compound	system	theory	remark	result
gas-phase electron-impact dissociative ionization Sb(SH)₂ + e⁻ → SH⁺ + Sb(SH) + 2e⁻	-	r2SCAN-D4//ωB97X-D3(BJ)	not checked against measurements	thermodynamic threshold energy at 0 K 12.82 eV
W substituted at the Ti position in non-crystalline TiSi	arithmetic mean over sites	DFT (r2SCAN)	not checked against measurements; a learned potential made the glass; some hops differ from the host atom's; sites were chosen for an easy hop of the host's atom	dopant–vacancy pair binding energy, adjacent Ti vacancy, positive if attractive -0.07 eV; difference in vacancy-mediated diffusion activation energy from Ti self-diffusion, taken as barrier difference less vacancy binding energy 0.47 eV
cleavage of the Si–O bond by H₃PO₄ in water for the SiF₃-OSiH₃ cluster model of SiO₂	3 extra explicit H2O, [etchant] = 1 M, associative pathway	ωB97M-V/C-PCM//B3LYP-D4	this method missed its lab check; the change with temperature is unreliable	log₁₀(k_TST/s⁻¹) per bond (80 °C, [etchant] = 1 M) 2.7; log₁₀(k_TST/s⁻¹) per bond (160 °C, [etchant] = 1 M) 2.6
amorphous In-Ga oxide (In:Ga = 2:1)	In atom (bonded to 6 O; to 5 O without the defect; 2.70 Å from the defect) at interstitial H (charge -1; as a hydroxyl; nearest metals Ga at 2.4 Å, In at 2.5 Å, Ga at 2.6 Å, In at 2.6 Å and In at 2.7 Å)	LAK on r2SCAN geometries	such values missed their lab check, which had only other elements; a learned potential made the glass; metals trap two of the electrons, and in HSE06 such forms are almost never as stable as charge +1	nuclear quadrupole interaction constant C_Q(¹¹⁵In) 203 MHz
gas-phase reaction Sc(OH)3 → Sc(OH)2 + OH	-	ωB97M-V//PBE0-D3(BJ)	not checked against measurements	BDE at 298 K 527.0 kJ mol⁻¹; Gibbs free energy of reaction at 298 K and 1 bar 486 kJ mol⁻¹; Gibbs free energy of reaction at 500 K and 1 bar 457 kJ mol⁻¹; Gibbs free energy of reaction at 700 K and 1 bar 430 kJ mol⁻¹
Ge(111) whose top-layer Ge atoms each carry one Cl	etch step Cl2(g) → Cl (near the surface, with no covalent bond to it) + Cl (on its neighbour Ge), with the surface's Ge-Ge parted (the first reaction of Cl2 near the Ge-Ge back bond of (*Ge)3GeCl), cell area 1.25 nm²	HSE06-D3(BJ)//r2SCAN+rVV10	r2SCAN+rVV10 missed its lab check on barriers; another bond may react more easily; its electronic state is in doubt	barrier height measured from the adsorbed state 1.97 eV; E_TS − E_separated reactants 1.79 eV; E_a,rev 0.20 eV; E_a,overall (largest rise from any state to a later one) 1.97 eV
hydroxylated bixbyite In₂O₃(111) (3.4 bridging OH per nm²) with adsorbed HCl	coverage 0.56 per nm², reacted: split into Cl (on In) and H (on O), 1 Cl-H bond opened	rev-vdW-DF2//r2SCAN+rVV10	not checked against measurements; other products may be lower	E_ads for reactive adsorption from the gas phase (negative if exothermic) -1.73 eV
amorphous indium-gallium oxide (1:1 In:Ga)	O atom (bonded to 2 In and 1 Ga; to 3 In and 1 Ga without the defect; 3.96 Å from the defect) at interstitial H (charge -1; as a hydroxyl; nearest metals In at 2.4 Å, Ga at 2.5 Å, In at 2.5 Å, In at 2.7 Å and Ga at 3.0 Å)	DFT (r2SCAN)	such values missed their lab check; a learned potential made the glass; metals trap two of the electrons, and in HSE06 such forms are almost never as stable as charge +1; includes a lasting rearrangement of the glass	NQCC C_Q for ¹⁷O 4.80 MHz; electric field gradient asymmetry parameter 0.25
gas-phase reaction Zr(NMe2)3(dmp) → Zr(NMe2)3 + dmp	dmp: 3-dimethylaminopropyl	a collision-limit estimate on ωB97M-V//PBE0-D3(BJ)	not checked against measurements	log10 of an upper bound on the high-pressure rate constant in s⁻¹ at 200 °C -16.6; log10 of an upper bound on the high-pressure rate constant in s⁻¹ at 300 °C -10.0; log10 of an upper bound on the high-pressure rate constant in s⁻¹ at 400 °C -5.3
lone W adatom at a step of Mo(110) whose edge runs along a close-packed row	-	transition-state theory on r2SCAN+rVV10	this method missed its lab check on barriers; the slab's magnetism may be an artefact	jump rate per path parallel to the step at its foot, 25 °C 0.44 s⁻¹; jump rate per path parallel to the step at its foot, 100 °C 160 s⁻¹; jump rate per path parallel to the step at its foot, 250 °C 130000 s⁻¹; jump rate per path parallel to the step at its foot, 400 °C 5.3e+06 s⁻¹
intermediate of the gas-phase reaction SiCl(CH3)3 + Si(NH2)(OSiH3)3 → Si(CH3)3(NH2) + SiCl(OSiH3)3	singlet, whose only reacting bonds are the old Si-N and the new Si-N; second reactant: a molecular model of an amino group on oxide; surface modeled: silicon oxynitride	r2SCAN-D4//ωB97X-D3(BJ)	not checked against measurements	relative enthalpy at 298 K (vs. separated reactants) 14.1 kJ mol⁻¹
gaseous B(NH3)	name: ammineboron	B2GP-PLYP-D3(BJ)//ωB97X-D3(BJ)	not checked against measurements; the neutral has a lower form	vertical ionization energy 5.99 eV; ionization energy (adiabatic) 5.91 eV; EA (adiabatic, anion made up of loosely associated fragments) 3.70 eV
gas-phase dissociative electron attachment e⁻ + ScMe2(OH) → ScMe(OH) + CH3⁻	-	CCSD(T)//ωB97X-D3(BJ)	not checked against measurements	thermodynamic threshold energy at 0 K 2.98 eV
amorphous SiO2 with 4.1 OH per nm²	N atom (in C6H20AlN3; bonded to H, 2 C and Al; donating an H bond to O) of reacted Al(NMe2)3 (turned into C6H20AlN3 (with H2 from the slab, on O)), coverage 0.69 per nm²	PBEsol ΔSCF on r2SCAN+rVV10 geometries	not checked against measurements; one small patch, and a learned potential made the glass; the surface is metastable, as it has a lower form; other products may be lower	ΔE_B(N 1s) relative to N bonded to 2 C and Al in Al(NMe2)3(g) 2.50 eV
Si-doped Pbcn HfO₂ (6.25 cat.% Si)	epitaxially strained to the (111) plane of the polar phase at +2% biaxial strain, in its own lowest-energy orientation, single Hf₃₀Si₂O₆₄ SQS	r2SCAN+rVV10	-	Bader charge of Si (average) 3.31 e; Bader charge of Hf (average) 2.74 e; Bader charge of O (average) -1.39 e
amorphous multicomponent oxide with In, Ga and Zn cations in a mole ratio of 4:2:3	O atom (neighbours In at 2.01 Å (which has 4 O), In at 2.17 Å (6 O), In at 2.30 Å (6 O), Zn at 2.32 Å (5 O); 2.28 Å from the defect) at an O vacancy (charge +2; the missing O was bonded to 2 In and 1 Zn; nearest metals Zn at 2.0 Å, In at 2.4 Å, In at 2.6 Å, In at 3.1 Å and Zn at 3.1 Å), broadened by 1 eV, energy scale aligned to the experimental peak of ZnO	r2SCAN with a full core hole	such values missed their lab check; a learned potential made the glass	O K-edge XANES onset energy at σ = 0.25 Mb 530.60 eV; normalized first moment of the O K-edge XAS spectrum over 528–548 eV 538.13 eV; O K-edge NEXAFS peak position (1st of 3) 533.8 eV; energy position of oxygen K-edge XANES peak 2 of 3 537.2 eV; position of the 3rd of 3 oxygen K-edge X-ray absorption peaks 540.9 eV
CHC adsorbed on Rh(111) precovered with 13.9 O per nm²	1.01 nm² cell	r2SCAN+rVV10//rev-vdW-DF2	the same calculation in rev-vdW-DF2 missed its lab check on clean surfaces; the slab's lower magnetic state isn't used	formation energy ΔE_f with respect to gaseous CH₄ and H₂ 5.42 eV; shift in adsorption energy vs. the clean surface (positive if weaker) 2.85 eV
gaseous MgS	name: magnesium monosulfide	binary-encounter-Bethe (BEB) theory on Hartree-Fock orbitals with an ωB97M-V threshold	not checked against measurements	electron-impact total ionization cross section (TICS) at 50 eV 10.2 Å²; electron-impact total ionization cross section (TICS) at 70 eV 9.50 Å²; electron-impact total ionization cross section (TICS) at 100 eV 8.32 Å²; electron-impact total ionization cross section (TICS) at 200 eV 5.72 Å²; electron-impact total ionization cross section (TICS) at 500 eV 3.02 Å²; electron-impact total ionization cross section (TICS) at 1000 eV 1.75 Å²
wurtzite AlN(0001) film sandwiched between two Pd(111) electrodes under short-circuit boundary conditions	single-domain film of 8 cation layers, abrupt interfaces, fcc-Pd coherently strained to the film	PBEsol on r2SCAN+rVV10 geometries	not checked against measurements	electric field across the film thickness (negative when opposing the polarisation) -2.0 MV/cm
O dangling bond (backed by one Si) near the interface of SiO2 on Si0.75Ge0.25(001) strained to Si	5.3 Å into the amorphous SiO2 from interface 1, total charge 0, reaction: O-H → bare O + H on a nearby anion	HISS	one path at one site in one model; not checked against measurements	E_TS − E_IS 3.08 eV; activation energy of the reverse reaction 0.51 eV; energy change of the reaction (products minus reactants) 2.57 eV
reaction CCl₂I(g) + e⁻ → CCl₂⁺(g) + I⁻(g) + e⁻	-	ωB97M-V//ωB97X-D3(BJ)	not checked against measurements	thermodynamic threshold energy at 0 K 7.75 eV
ZrO₂:Si (6.25 cat%) in the monoclinic P21/c phase	fully relaxed, single Zr₃₀Si₂O₆₄ SQS	HSE06 on r2SCAN+rVV10 geometries	not checked against measurements	energy above the polar orthorhombic phase (Pca2_1) -57.2 meV per formula unit
surface reaction CH₃C(O)₂CHC(CH₃)O(ads) → acac(ads) + O(ads) on Ni(111)	acac: acetylacetonate	RPBE//rev-vdW-DF2	not checked against measurements	ΔE_r (each adsorbed species calculated separately) -0.97 eV
gas-phase reaction SiH3Br → SiH3 + Br	-	RPBE//PBE0-D3(BJ)	not checked against measurements	ΔH_298K of reaction 350.2 kJ mol⁻¹
bare Ir(111)	reaction TaCl5 → TaCl4* + Cl* (dissociative adsorption), 1.02 nm² cell	r2SCAN+rVV10	-	ΔE_ZPE of the intrinsic activation barrier (adsorbed state → TS) -0.01 eV; zero-point energy correction to the transition-state energy relative to the separated reactants 0.01 eV; zero-point energy correction to the adsorption energy before reaction 0.03 eV; ZPE correction to the reaction energy, separated reactants → product 0.01 eV
glassy InGaZnO₄	O atom (bonded to 2 Ga and 1 Zn; 3.82 Å from the defect) at interstitial H (charge -1; as H on metal; nearest metals Ga at 1.8 Å, In at 2.0 Å, Ga at 2.9 Å, In at 2.9 Å and In at 3.0 Å)	DFT (r2SCAN)	not checked against measurements; a learned potential made the glass; usually not the lowest form at this charge; without the cell's charged background, about 0.2 eV higher per unit of positive charge; with the core hole its sign may differ	initial-state O 1s binding energy relative to the average for oxygen in the defect-free film 0.24 eV; O 1s binding energy shift without final-state effects, relative to the same atom in the absence of the defect -0.06 eV
Mg + Bi system (two neutral atoms in free space)	lowest unrestricted SCF solution located	scalar-relativistic MP2	unlike r2SCAN's	twice the total spin projection (2S_z) at 2.4 Å 3
B at the Σ11 (113)[1-10] symmetric tilt grain boundary in fcc Cu	most stable interstitial site, one solute atom per 0.85 nm²	DFT (r2SCAN)	this method missed its lab check	E_seg relative to an interstitial site in bulk Cu (negative if bound) -1.19 eV
fifth transition state in the aqueous cleavage of the Si-N bond of Si(NH2)2F-NHSiH3 (a cluster model of silicon nitride) by H3PO4	6 further explicit waters, etchant at 1 mol/L, associative path; at this point: H transfer	B3LYP-D4/C-PCM	-	Si-N bond distance (bond to the leaving group) 1.945 Å; imaginary frequency magnitude 546 1/cm
reaction 2 Ni(tmeda)Cl2(g) + 10 Al(CH3)2Cl(g) → Ni2Al3(s) + 7 Al(CH3)Cl2(g) + 2 tmeda(g) + 13 CH3(g)	tmeda: tetramethylethylenediamine	optB88-vdW//rev-vdW-DF2	this method missed its lab check, putting depositions too far uphill	ΔE_rxn (electronic) 18.04 eV; Gibbs free energy change at 200 °C for gaseous reactants and products each at 1 bar 10.23 eV; Gibbs free energy change at 300 °C for gaseous reactants and products each at 1 bar 8.88 eV; Gibbs free energy change at 400 °C for gaseous reactants and products each at 1 bar 7.54 eV
monoclinic HfO₂	Re-on-Hf substitution, overall spin moment 2 μB when the defect charge is -1, 3 μB when it is -2	DD-r2SCAN	a lower electronic state was found; one charge is never the lowest (negative U); the spin is unsure; one vibration describes it poorly; such values missed their lab check	S (q = -1, from the q = -2 geometry) 92; effective phonon energy ħΩ in charge state -1, along the -1/-2 configuration coordinate 23 meV; effective phonon energy ħΩ in charge state -2, along the -1/-2 configuration coordinate 18 meV
OH adlayer on Mo/Si-terminated t-MoSi₂(110)	A = 1.25 nm²	rev-vdW-DF2	not checked against measurements; at best metastable in rev-vdW-DF2; lies above a mixture of thinner and denser layers in rev-vdW-DF2	mean reaction energy per adsorbate for forming the adlayer from H₂O(g) and H₂(g), at 12.0 nm⁻² -0.66 eV